ErCo4B (P6/mmm): calculated and measured properties

Lattice constant a
- calculated, PBE: 4.976 Å
- experiment: 4.979 Å
- experiment: 4.968 Å (CeCo4B type, 298 K)

Lattice constant c
- calculated, PBE: 6.812 Å
- experiment: 6.858 Å (CeCo4B type, 298 K)